DFT results

With r²SCAN, we obtain for hexagonal Ca-Cu-Ga compound CaCu2Ga3 (P6/mmm) a bulk modulus K of 87 GPa.

With r²SCAN, we obtain for an orthorhombic ordered In0.5Al0.5O(021) slab (Pbca) a surface formation energy of 0.84 J/m^2.